Calculations on the reaction [VO₂(OH)₂]⁻ + C₂H₅NO₂ ⇌ [VO₂(C₂H₄NO₂)(OH)]⁻ + H₂O in aqueous solution (ligand, in any protonation state: glycinate) with r²SCAN-D4/SMD//B3LYP-D4 with no outer waters (remark: not checked against measurements, and ωB97M-V/SMD's mean absolute error on binding constants is 8.1 log units) yield a log10 of the equilibrium constant at 25 °C of 0.1.
With PBEsol ΔSCF on r²SCAN+rVV10 geometries, we obtain for a Si atom (in SiH3; bonded to 3 H, and to O of the surface) of reacted SiH4 (split into SiH3 (on O) and H (on Al)) on bare a-Al₂O₃ surface (surface coverage 0.90 nm⁻²) (remark: its lab check passed, but had no case like this; one small patch, and a learned potential made the glass; other products may be lower) a core-level Si 2p3/2 binding energy (from the vacuum level of the adsorbate-free surface, calibrated to one measured line) of 107.24 eV.
Calculations on an O atom (bonded to 1 In and 2 Ga; 2.25 Å from the defect) at interstitial H (charge -1; as H on metal; nearest metals Ga at 1.7 Å, Ga at 2.2 Å, In at 2.3 Å, In at 2.9 Å and Ga at 3.1 Å) in amorphous In-Ga mixed oxide with a molar In-to-Ga ratio of 1:1 with r2SCAN meta-GGA (remark: not checked against measurements; a learned potential made the glass; usually not the lowest form at this charge; includes a lasting rearrangement of the glass; without the cell's charged background, about 0.2 eV higher per unit of positive charge; with the core hole its sign may differ) yield an initial-state O 1s binding-energy shift (relative to its element's mean in the defect-free film) of -0.23 eV and an initial-state O 1s binding-energy shift (relative to the same atom without the defect) of -0.16 eV.
With DFT (PBEsol), we obtain for an interstitial H atom in fluorite CaF₂ (most stable configuration on the diffusion path) (remark: a rival form or path lies close; not checked against measurements) an isotropic principal value of the elastic dipole (positive if it expands the crystal) (charge -1, Fermi level at the valence band top) of 4.2 eV.
Calculations on RhCp(CO)2 adsorbed on Rh(111) precovered with 10.2 O per nm² (cell cross-section 1.57 nm^2) with RPBE//rev-vdW-DF2 (remark: the same calculation in rev-vdW-DF2 missed its lab check on clean surfaces; it may split as it lands) yield a change in adsorption energy from the clean surface (positive if weaker) of 1.55 eV.
With r2SCAN meta-GGA, we obtain for substitutional F on the O site in polar orthorhombic HfO₂ (Pca2₁) (O site with Hf coordination number 3 and average bond distance 2.10 Å, supercell moment 1 μB for charge 0, 0 μB for charge -1, metastable atomic arrangement for charge 0) (remark: one charge is never the lowest (negative U)) a mass-weighted displacement ΔQ between the charge states (0/-1) of 5.50 amu^½ Å and a largest displacement of an atom between the charge states (0/-1) of 0.47 Å.
Calculations on the reaction Ru(tmm)(CO)3 → Ru(tmm)(CO)2* + CO* (Ru(tmm)(CO)3 = tricarbonyl(trimethylenemethane)ruthenium) at a full inhibitor layer of hexanethiol (bound by HexSH → C6H13S* + ½ H2; 5.6 per nm²), less one molecule per cell, on clean (100) surface of TiN (simulation cell cross-section 1.78 nm²) with r²SCAN+rVV10 (remark: not checked against measurements; a higher saddle may lie on the way; from a constrained structure, not a true saddle; its electronic state is in doubt) yield an activation barrier (from the adsorbed state) of 2.29 eV.
Calculations on the aqueous reaction H2O + Si(SiH3)(OSiH3)3 → Si(OH)(OSiH3)3 + SiH4 (undissociated molecules at 1 mol/L in pure water, no explicit solvent) with ωB97M-V/SMD//B3LYP-D4 (remark: checked against only a few measurements) yield a Gibbs energy of reaction at 25 °C of -125.1 kJ/mol and an electronic energy of reaction of -111.5 kJ/mol.
With RPBE on rescaled r²SCAN geometries, we obtain for the V_Ni–C complex in AlNi (Pm-3m) (C coordination: 1 Ni + 4 Al, vacancy E_f included, reference states: C (diamond) and pure Ni) (remark: not checked against measurements) a solution energy (without zero-point energy) of 3.53 eV.
Calculations on the bimolecular gas-phase exchange HfCl₄ + Al(C₂H₅)₃ → Hf(C₂H₅)Cl₃ + Al(C₂H₅)₂Cl with ωB97M-V//ωB97X-D3(BJ) (remark: not checked against measurements; a lower saddle may exist) yield a transition-state enthalpy at 298 K (relative to the separated reactants, singlet path, step 2 of 2) of -22.2 kJ/mol.
With harmonic transition-state theory on rev-vdW-DF2, we obtain for the reaction SiC* → C* + Si* on Si-terminated C54-TiSi2(111) (remark: this method missed its lab check on barriers; the surface itself rearranges) a log10 of the backward rate constant in s⁻¹ (300 °C, per site at unit coverages) of 7.2.
With DFT (PBEsol), we obtain for polar orthorhombic (Pca21) Hf0.5Zr0.5O2 with Sc on 12.5% of the cation sites and Nb on 12.5% of the cation sites (stress-free, one quasi-random Hf12Zr12Sc4Nb4O64 cell, lowest unconstrained path found for polarization reversal in 32 formula units) (remark: not checked against measurements) a switching barrier of 46.8 meV per formula unit.
With r²SCAN+rVV10, we obtain for rs-GaN with 8.33 cation% Ca and 8.33 cation% Ge (fully relaxed, single Ga₄₀Ca₄Ge₄N₄₈ SQS) a mean Bader charge of Ga of 1.72 e, a mean Bader charge of Ge of 2.08 e, a mean Bader charge of Ca of 1.44 e and a mean Bader charge of N of -1.73 e.
With ωB97X-D3(BJ), we obtain for gaseous InCl(AsH3) (name: (arsine)chloroindium) a zero-point energy of 0.674 eV, a lowest harmonic wavenumber of 80 cm-1 and a highest harmonic wavenumber of 2320 cm-1.
Calculations on the aqueous conversion of [NiCl3(H2O)3]⁻ (octahedral, triplet) to [NiCl3(H2O)]⁻ (tetrahedral, triplet) (reaction balanced with liquid water) with PBE0-D3(BJ)/SMD//B3LYP-D4 with no outer waters (remark: not checked against measurements) yield a standard Gibbs energy change at 25 °C of 1.2 kJ/mol.
Calculations on an O atom (neighbours Zn at 1.88 Å (which has 3 O), Zn at 1.95 Å (4 O), Zn at 1.99 Å (4 O), Zn at 2.00 Å (4 O); 3.8 Å from the defect) at an O vacancy holding one H (charge -1; as H on metal; the missing O was bonded to 3 In and 1 Zn; nearest metals In at 1.7 Å, Zn at 2.0 Å, Zn at 2.2 Å, Zn at 2.7 Å and Zn at 3.0 Å) in amorphous In-Zn oxide (In:Zn = 1:3) with r²SCAN ΔSCF (remark: not checked against measurements; a learned potential made the glass; it may ionize in a larger cell; metals trap two of the electrons, and in HSE06 such forms are almost never as stable as charge +1; without the cell's charged background, about 0.2 eV higher per unit of positive charge) yield a core-level O 1s binding-energy shift (relative to its element's mean in the defect-free film) of 0.75 eV.